Computed values

With r²SCAN, we obtain for a Ga atom (bonded to 4 O; 3.64 Å from the defect) at an O vacancy holding two H (charge 0; as two H on metals; the missing O was bonded to 1 Ga and 2 Zn; nearest metals Ga at 1.8 Å, Zn at 2.0 Å, Zn at 2.8 Å, In at 2.9 Å and Ga at 3.7 Å) in a-InGaZnO4 (low density, 4.75 g/cc) (remark: such values missed their lab check; a learned potential made the glass) a quadrupole coupling C_Q of ⁷¹Ga of -9.7 MHz and a field-gradient asymmetry η of 0.74.